DFT results

In5Sn2 (space group C2/m) / PET-OMAD-S (machine-learned potential) / volume 26 Å^3/atom
AuSn5Sb4 (space group I4/mmm) / PBEsol / volume 27 Å^3/atom